## SiCl4 adsorbed on bare Ru(10-10), coverage 1.09 per nm², intact
r2SCAN+rVV10 results
remark: at best metastable, as a reacted form is lower in r2SCAN+rVV10
shortest bond from adsorbate Cl to surface Ru: 2.40 Å
shortest bond from adsorbate Si to surface Ru: 2.32 Å
largest change in Si-Cl bond length on adsorption: 0.323 Å

## alpha-quartz SiO2 in P3221, C on Si's site next to interstitial Li, charge +1, C2 symmetry, local vibrational mode: the 3rd highest of 3, in a phonon gap
DFT (r2SCAN) results
remark: its lab check passed, but had no case like this
isotope shift of the harmonic wavenumber (¹³C in place of ¹²C at the defect's C): -22.3 cm-1

## the gas-phase dissociative ionization e⁻ + SnF(NH2) → SnF + NH2⁺ + 2 e⁻
B2GP-PLYP-D3(BJ)//ωB97X-D3(BJ) results
remark: not checked against measurements
thermochemical threshold energy at 0 K: 14.42 eV

## low-density a-InGaZnO₄ model with ρ = 5.53 g·cm⁻³, O atom (bonded to 3 In and 1 Zn; 3.54 Å from the defect) at interstitial H (charge -1; as a hydroxyl; nearest metals Zn at 2.4 Å, Zn at 2.5 Å, Zn at 2.6 Å, In at 3.3 Å and Ga at 3.4 Å)
DFT (r2SCAN) results
remark: not checked against measurements; a learned potential made the glass; it may ionize in a larger cell; metals trap two of the electrons, and in HSE06 such forms are almost never as stable as charge +1; includes a lasting rearrangement of the glass; without the cell's charged background, about 0.2 eV higher per unit of positive charge; with the core hole its sign may differ
initial-state O 1s binding-energy shift (relative to its element's mean in the defect-free film): 0.06 eV
initial-state O 1s binding-energy shift (relative to the same atom without the defect): 0.03 eV

## YAuSn in P6₃mc, after r2SCAN structural relaxation
DFT (PBEsol) results
product ρλ of resistivity and mean free path (constant mean free path, along a): 74.7 ×10⁻¹⁶ Ω m²
product ρλ of resistivity and mean free path (constant mean free path, along c): 137 ×10⁻¹⁶ Ω m²
product ρλ of resistivity and mean free path (constant mean free path, from the conductivity's mean over directions): 88.1 ×10⁻¹⁶ Ω m²

## self-trapped holes (a peroxide at charge +2) in amorphous In-Ga oxide (In:Ga = 3:1), on atoms within a few Å of an O site at the top of the valence band, originally bonded to Ga at 2.03 Å, In at 2.08 Å, In at 2.08 Å
hybrid DFT (HSE06) results
remark: a learned potential made the glass; not checked against measurements, and a related check on crystals missed; a single hole may be bound too weakly; one site in one model
effective correlation energy U: -0.71 eV

## bilayer-stepped 4H-SiC(0001), otherwise H-saturated, reaction SiH2Cl* + H* → SiH2* + HCl(g) (elimination from an adsorbed fragment; the group's Cl leaves with the other site's H) at an atom of a step's edge and the lower terrace's nearest (C-SiH2Cl and Si-H), lateral cell area of 2.62 nm²
rev-vdW-DF2//r2SCAN+rVV10 results
remark: not checked against measurements; the reference surface relaxed to a lower form
reaction energy (to the separated products): 1.43 eV
reaction energy (to the adsorbed products, before desorption): 1.27 eV
desorption energy of the gaseous product: 0.16 eV

## BN in F-43m, interstitial W, with the pure elements as reservoirs
rev-vdW-DF2 with HSE06 band edges results
remark: a lower state may be missing; not converged with the cell's size; not checked against measurements
formation energy with Fermi level in mid gap: 19.24 eV
most stable charge with Fermi level in mid gap: 0.00 e

## Hf₄Al₃ in P6/mmm, after r2SCAN structural relaxation
DFT (r2SCAN) results
ballistic conductance per area (across the (0001) plane): 0.460 ×10¹⁵ S/m²
ballistic conductance per area (across the (10-10) plane): 0.230 ×10¹⁵ S/m²
ballistic conductance per area (across the (11-20) plane): 0.235 ×10¹⁵ S/m²
ballistic conductance per area (across the (10-11) plane): 0.381 ×10¹⁵ S/m²

## 3R-MoS2 in R3m, interstitial B
r2SCAN+rVV10 results
remark: the spin is unsure; a lower state may be missing
unpaired electrons (charge +2): 1
unpaired electrons (charge +1): 0.0
unpaired electrons (charge 0): 1
unpaired electrons (charge -1): 0.0
local moment on the B atom (charge +2, in its PAW sphere): 0.17 μB
local moment on the B atom (charge 0, in its PAW sphere): 0.01 μB

## gaseous RuH2, name: ruthenium dihydride
B2GP-PLYP-D3(BJ)//ωB97X-D3(BJ) results
remark: the singlet is spin-contaminated, so the true gap is probably about twice this
electronic energy of the singlet relative to the triplet: 0.36 eV

## gaseous GeCl2Br, name: bromodichlorogermyl radical
ωB97X-D3(BJ) results
Hirshfeld charge on the Ge atom: 0.35 e
Hirshfeld charge on each Cl atom: -0.13 e
Hirshfeld charge on the Br atom: -0.09 e
Hirshfeld spin population on the Ge atom: 0.57
Hirshfeld spin population on each Cl atom: 0.13
Hirshfeld spin population on the Br atom: 0.17

## TiN(100) (clean surface), benzotriazole adsorbed, slab cell with a surface area of 1.16 nm²
transition-state theory on rev-vdW-DF2//r2SCAN+rVV10 results
remark: not checked against measurements
Arrhenius activation energy of molecular desorption (250 °C): 1.25 eV
log10 of the rate constant of molecular desorption in s⁻¹ (150 °C): 3.3
log10 of the rate constant of molecular desorption in s⁻¹ (250 °C): 6.2
log10 of the rate constant of molecular desorption in s⁻¹ (350 °C): 8.1
log10 of the rate constant of molecular desorption in s⁻¹ (450 °C): 9.4

## tetragonal SnO₂ (P42/mnm) doped with 5.7×10²⁰ cm⁻³ Si (2.08% of the Sn sites), neutral dopants in a periodic supercell, undoped r2SCAN lattice parameters, without SOC
DFT (r2SCAN) results
remark: the same calculation in HSE06 missed its lab check
theoretical change in the band gap on doping (between the host-like band edges): -0.119 eV

## Pca21-phase Hf₀.₅Zr₀.₅O₂ with yttrium on 6.25% of its cation sites, 1.56% of its O sites vacant to compensate and a further 3.12% vacant without compensation, stress-free, one SQS (Hf₁₅Zr₁₅Y₂O₆₁), homogeneous switching, polar layers become spacers and spacers become polar
DFT (PBEsol) results
remark: the same calculation in r2SCAN+rVV10 missed its lab check; the saddle didn't fully converge; an electronic state is unsure; real films switch at far lower fields
intrinsic coercive field from the path's steepest slope (forward): 9.4 MV/cm
intrinsic coercive field from the path's steepest slope (backward): 8.1 MV/cm

## hafnon (hafnium orthosilicate), B atom occupying a Si lattice site (BSi), charge +1, spin 1, about C2v symmetry, nucleus: O with 1 Si at 1.63 Å and 2 Hf at 2.07 to 2.39 Å, 2.82 Å from the atom with the most spin, mean of 2 alike
r2SCAN on HSE06 geometries results
remark: a lower, rearranged state exists; the sign means little, as η is near 1
quadrupole coupling eQVzz/h of ¹⁷O: 2.62 MHz

## rock salt AlN with Ca on 8.33% of the cation sites and O on 8.33% of the anion sites, stress-free, one quasi-random Al44Ca4N44O4 cell
HSE06 on r2SCAN+rVV10 geometries results
remark: the same calculation in r2SCAN+rVV10 missed its lab check
energy relative to the wurtzite phase: 310.9 meV per formula unit

## gas-phase dissociative ionization e⁻ + Ni(EtCp)(OH) → Ni(OH) + EtCp⁺ + 2 e⁻
r2SCAN-D4//ωB97X-D3(BJ) results
remark: not checked against measurements; a ground state's spin is unsure
thermochemical threshold energy at 0 K: 11.39 eV

## amorphous Al₂O₃ surface with an OH density of 7.2 nm⁻², tetrakis(dimethylamido)hafnium adsorbed on a full inhibitor layer of ethanol (bound by EtOH + OH* → C2H5O* + H2O; 5.4 per nm²), less one molecule per cell,, slab cell with a surface area of 1.11 nm²
transition-state theory on ωB97M-V//r2SCAN+rVV10 results
remark: not checked against measurements; one patch of a glass that a learned potential made; the slab has a lower form; with estimated vibrations
Arrhenius activation energy of molecular desorption (250 °C): 0.88 eV
log10 of the rate constant of molecular desorption in s⁻¹ (150 °C): 8.6
log10 of the rate constant of molecular desorption in s⁻¹ (250 °C): 10.6
log10 of the rate constant of molecular desorption in s⁻¹ (350 °C): 12.0

## aqueous cleavage of the Si-B bond of Si(OH)3-BH3⁻ (a cluster model of boron-doped silicon) by HF, direct mechanism with no adduct intermediate, 3 additional explicit waters, etchant concentration 1 mol/L
ωB97M-V/SMD//B3LYP-D4 results
remark: this method missed its lab check
Gibbs energy of the reactant complex relative to the separated reactants (25 °C): 15.5 kJ/mol
Gibbs energy of the first transition state relative to the separated reactants (H transfer, 25 °C): 78.3 kJ/mol
Gibbs energy of the intermediate relative to the separated reactants (with the bond whole, 25 °C): 15.0 kJ/mol
Gibbs energy of the second transition state relative to the separated reactants (Si-F forms and Si-B breaks, 25 °C): 37.8 kJ/mol
Gibbs energy of the product complex relative to the separated reactants (25 °C): -106.9 kJ/mol

## β-silicon nitride, C–vacancy defect pair (CSi–VN), lowest-energy configuration for each charge state
DD-r2SCAN results
remark: not checked against measurements
relaxation volume (charge 0): -9.9 Å³

## aqueous-phase reaction of two molecules of HF with the Si model cluster SiH₂(SiH₃)-SiH₃ that breaks the Si–Si bond, 1 M pre-complexed etchant, +3 explicit H2O, direct reaction, no adduct formed
ωB97M-V/C-PCM//B3LYP-D4 results
remark: this method missed its lab check; the change with temperature is unreliable
log10 of the Eyring rate per bond in s⁻¹ (80 °C, 1 mol/L of preassociated etchant): -8.3

## gaseous GeMe3(NSi2H6), name: (disilylamino)trimethylgermane
binary-encounter-Bethe (BEB) theory on Hartree-Fock orbitals with an ωB97M-V threshold results
remark: not checked against measurements
peak total electron-impact ionization cross section: 21.7 Å²
electron energy at the peak of the ionization cross section: 69 eV

## non-crystalline In–Ga–Zn oxide with [In]:[Ga]:[Zn] = 1:1:4, Zn atom (neighbours O at 1.96, 1.97, 1.97 and 1.98 Å; H at 2.09 Å; nearest metal Zn at 2.96 Å; 2.09 Å from the defect) at interstitial H (charge 0; as H on metal; nearest metals Zn at 1.8 Å, Zn at 2.1 Å, Ga at 2.4 Å, Zn at 2.4 Å and Zn at 2.9 Å)
LAK on r2SCAN geometries results
remark: a learned potential made the glass; this form is never the stable one in HSE06
net s spin on the atom (in its PAW sphere): -0.004 electrons
net p spin on the atom (in its PAW sphere): -0.004 electrons
net d spin on the atom (in its PAW sphere): 0.018 electrons

## monoclinic (P21/c) ZrO2 with Ti on 12.5% of the cation sites, stress-free, one quasi-random Zr28Ti4O64 cell
DFT (r2SCAN) results
remark: not checked against measurements
energy relative to the polar Pca21 phase: -51.9 meV per formula unit

## non-crystalline Ga-Zn oxide of metal composition Ga:Zn = 1:5, Zn atom (bonded to 3 O and 1 H; to 4 O without the defect; 1.90 Å from the defect) at an O vacancy holding one H (charge +1; as H on metal; the missing O was bonded to 4 Zn; nearest metals Zn at 1.8 Å, Zn at 1.9 Å, Zn at 1.9 Å, Zn at 2.7 Å and Ga at 3.8 Å)
HSE06 on r2SCAN geometries results
remark: such values missed their lab check; a learned potential made the glass
quadrupole coupling C_Q of ⁶⁷Zn: -23.9 MHz

## gas-phase reaction BMe2(iPr) → BMe2 + iPr
a collision-limit estimate on CCSD(T)//PBE0-D3(BJ) results
remark: not checked against measurements
log10 of an upper bound on the high-pressure rate constant in s⁻¹ (200 °C): -24.4
log10 of an upper bound on the high-pressure rate constant in s⁻¹ (300 °C): -16.7
log10 of an upper bound on the high-pressure rate constant in s⁻¹ (400 °C): -11.2

## gaseous ZrCl(NH2)3, name: triamidochlorozirconium
ωB97M-V//ωB97X-D3(BJ) results
remark: not checked against measurements; the ion is at best metastable
anion vertical detachment energy: 0.93 eV

## reaction Si2H6* → 2 SiH3* on Ni/Si-terminated NiSi(111) precovered with 2.6 Si per nm², lateral cell area: 1.16 nm²
RPBE//rev-vdW-DF2 results
remark: it binds differently on the clean surface
energy of the transition state less that on the clean surface, both relative to the gas: 0.29 eV

## free-standing (101) slab of polar orthorhombic (Pca21) HfO₂ with 8 cation layers, P_s along c, 2 × (OH⁻ on the + face, H⁺ on the − face) adsorbed per cell of area 36 Å²
r2SCAN+rVV10 results
remark: not checked against measurements
polar displacement in the film's middle as a share of the bulk's (along the bulk's direction): 204 %
polar displacement of the cations relative to the anions in the film's middle (in-plane magnitude): 0.404 Å
polar displacement of the cations relative to the anions in the film's middle (toward the positive face): 0.425 Å

## loss of Cl⁻ from TaCl₅(PH₃) on gas-phase electron attachment to leave neutral TaCl₄(PH₃)
ωB97M-V//ωB97X-D3(BJ) results
remark: not checked against measurements
thermochemical threshold energy at 0 K: -0.05 eV

## silicon–carbon bond scission by the OH⁻ ion in water for SiC or SiCO modeled as the cluster Si(OH)₃-CH₂CH₂SiH₃, 3 additional explicit H₂O, etchant at 1 mol L⁻¹, associative reaction path
B3LYP-D4/C-PCM results
remark: this method missed its lab check
Gibbs energy rise at 25 °C (between the two points that set ωB97M-V's barrier): 170.9 kJ/mol